DFT results

Calculations on the transition state of the gas-phase reaction Mo(MeCp)(CO)(NO) + Si(OH)(NH2)3 → MoH(OSi(NH2)3)(MeCp)(CO)(NO) (singlet path; second reactant: a molecular model of a silanol on nitride; surface modeled: silicon nitride) with ωB97X-D3(BJ) yield an absolute value of the imaginary frequency of 1340 1/cm, a bond length d_C–H of the additional bond between the two reacting species of 1.70 angstrom, a C-H Mayer bond order (extra bond between the reactants) of 0.23 and a Hirshfeld group charge Q of the atoms originating from the first reactant of 0.14 e.

With scalar-relativistic ωB97M-V, we obtain for a single gas-phase pair of neutral V and Se atoms (pair energy minus the sum of the isolated-atom energies, lowest state found) (remark: not checked against measurements) a two-body interaction energy at 0.25 Å separation of 8355.9 eV, a two-body interaction energy at 0.3 Å separation of 5446.5 eV, a two-body interaction energy at 0.35 Å separation of 3764.8 eV, a two-body interaction energy at 0.4 Å separation of 2612.0 eV, a two-body interaction energy at 0.45 Å separation of 1817.5 eV and a two-body interaction energy at 0.5 Å separation of 1302.1 eV.

Calculations on H diffusing interstitially in NbAl$_3$ in No. 139 (tunneling neglected, along the fastest diffusion direction, which lies in the (001) plane) with RPBE + harmonic transition-state theory on rescaled r2SCAN geometries and vibrations (remark: not checked against measurements) yield a log₁₀ D (D in m²/s) at 100 °C of -12.9, a log₁₀ D (D in m²/s) at 400 °C of -9.7, a log₁₀ D (D in m²/s) at 800 °C of -8.3, a diffusion activation energy Q (from the slope of the Arrhenius plot at 400 °C) of 0.51 eV and a common logarithm of the diffusion frequency factor D₀ in m²/s at 400 °C of -5.9.

With r2SCAN+rVV10, we obtain for a surface Al atom (bonded to 3 O, and to N of the adsorbate; 0.3 Å above the adsorbate-free surface's top heavy atom) beside intact adsorbed SiH2(NHtBu)2 on Al$_2$O$_3$(0001) (α phase, clean surface) (adsorbed at an areal density of 0.73/nm²) (remark: partly dissociated, with a bond stretched by over 18%; a bond of the surface opens) an Al-O bond length (min) of 1.73 angstrom, a longest Al–O bond length of 1.74 angstrom and a length of the Al-N bond to the adsorbed species of 1.90 angstrom.

Calculations on an O atom (bonded to 1 In and 2 Ga; to 1 In and 3 Ga without the defect; 3.14 Å from the defect) at interstitial H (charge -1; as a hydroxyl; nearest metals Ga at 2.4 Å, Ga at 2.5 Å, Ga at 2.9 Å, In at 3.1 Å and Ga at 3.3 Å) in amorphous oxide with a metal composition of In:Ga:Zn = 1:4:1 with LAK on r2SCAN geometries (remark: such values missed their lab check; a learned potential made the glass; metals trap two of the electrons, and in HSE06 such forms are almost never as stable as charge +1; the sign means little, as η is near 1) yield an oxygen-17 quadrupolar coupling C_Q of 3.87 MHz.

Calculations on CHCCHC adsorbed on the Ir (111) facet with rev-vdW-DF2 yield a shortest interfacial C–Ir bond, adsorbate C to surface Ir of 1.99 angstrom, a longest C-C bond length in the adsorbate of 1.45 angstrom and a C-H bond length of the adsorbed species of 1.09 angstrom.

With transition-state theory on HSE06-D3(BJ)//r2SCAN+rVV10 with a CCSD(T) cluster correction, we obtain for the etch step (*O)SiF3 + HCl(g) → *OH + SiClF3(g) (HCl breaking the last Si-O back bond; once the site has reacted with 2 HF) on α-cristobalite SiO2(101) with 4.9 F per nm² (1.63 nm² cell) (remark: r2SCAN+rVV10 missed its lab check on barriers) a log10 of the forward rate per vacant site (s⁻¹) from the gas at a reactant partial pressure of 1 Torr and 25 °C of -21.0, a log10 of the forward rate per vacant site (s⁻¹) from the gas at a reactant partial pressure of 1 Torr and 250 °C of -11.3, a log10 of the forward rate per vacant site (s⁻¹) from the gas at a reactant partial pressure of 1 Torr and 600 °C of -6.0, a log₁₀[k(25 °C)/s⁻¹] for reaction from the adsorbed complex of -14.8 and a log₁₀[k(250 °C)/s⁻¹] for reaction from the adsorbed complex of -3.7.

Calculations on an I atom (in HfI3; bonded to Hf, and to Hf of the surface; one of 2 alike) of reacted HfI4 (split into HfI3 (on Hf and O) and I (on Hf)) on hydroxylated monoclinic HfO$_2$($\bar{1}$11) surface (2.3 terminal OH/nm², 2.3 bridging OH/nm²) (adsorbed at an areal density of 0.76/nm²) with PBEsol ΔSCF on r2SCAN+rVV10 geometries (remark: its lab check passed, but had no case like this; other products may be lower) yield an I 3d5/2 binding energy (referenced to the vacuum level of the adsorbate-free surface, calibrated to one measured line) of 624.49 eV.

Calculations on AlCl on the Al-terminated (100) surface of RuAl with r2SCAN+rVV10//rev-vdW-DF2 (remark: the same calculation in rev-vdW-DF2 missed its lab check) yield a binding energy to the surface (negative if bound) of -1.57 eV and a ΔE$_f$ (vs. Al(s), HCl(g), H$_2$(g)) of -0.80 eV.

With r2SCAN+rVV10//rev-vdW-DF2, we obtain for the reaction CCCHCO* → CHCO* + C2* on W(110) (remark: not checked against measurements) a surface reaction energy ΔE, each adsorbate in its own cell of -1.12 eV.

Calculations on a single Ru dopant replacing a host atom 2.5 Å under the Mo(111) surface with RPBE on rescaled rev-vdW-DF2 geometries (remark: the same calculation in rev-vdW-DF2 missed its lab check on pure metals) yield a Ru_Mo defect formation energy with chemical potentials from solid Ru and solid Mo of 0.52 eV and a segregation energy relative to the equivalent site 5.2 Å below the surface (negative if this site is favored) of -0.03 eV.

With ωB97M-V//ωB97X-D3(BJ), we obtain for gaseous ZrCl3(OPh) (name: trichloro(phenoxo)zirconium) a Zr 4d weight in the excess-electron MO of the relaxed anion of 69 %, a Zr 5s weight in the excess-electron MO of the relaxed anion of 12 %, a Cl 3p weight in the excess-electron MO of the relaxed anion of 9 %, an excess-electron orbital weight outside the occupied free-atom shells (relaxed anion) of 7 % and an RMS radius of the excess-electron orbital in the relaxed anion of 1.7 angstrom.

With r²SCAN, we obtain for oxygen vacancy in amorphous In–Ga–Zn–O (In:Ga:Zn = 3:2:1) (simulation cell of 174 atoms, sample ID 7) (remark: a learned potential made the glass; not checked against measurements; the RPA puts such levels lower in energy) a trap depth below E$_C$ of the (+2/0) level, with the energetically preferred site taken for each charge of -0.32 eV.

Calculations on gaseous SiCl(NMe2)3⁺ (doublet, cation of: chlorotris(dimethylamino)silane) with ωB97X-D3(BJ) yield a Hirshfeld charge of the silicon atom of 0.47 e, a Hirshfeld charge of the chlorine atom of -0.05 e, a lowest Hirshfeld charge on a single dimethylamido ligand of 0.05 e, a most positive Hirshfeld (stockholder) charge on a coordinated N(CH₃)₂ group of 0.27 e, a Hirshfeld spin on Si of 0.01 and a Hirshfeld spin on Cl of 0.00.

With rev-vdW-DF2, we obtain for the reaction AlH2(dmap)* → AlH(dmap)* + H* on Al/Ni-terminated NiAl(110) (dmap: 1-dimethylamino-2-propoxide) (remark: this method puts whole depositions too far uphill) a surface reaction energy ΔE, each adsorbate in its own cell of -0.23 eV.

Calculations on an In atom (with a share of the trapped electrons; neighbours O at 2.15, 2.19 and 2.26 Å; nearest metal In at 2.97 Å; 1.96 Å from the defect) at an O vacancy (charge 0; the missing O was bonded to 3 In and 1 Zn; nearest metals In at 2.0 Å, In at 2.4 Å, Zn at 2.6 Å, In at 2.8 Å and Zn at 3.4 Å) in amorphous In-Zn oxide (In:Zn = 1:1) with r²SCAN (remark: a learned potential made the glass) yield an increase in s-electron count within the atomic sphere relative to the same atom without the defect of 0.20.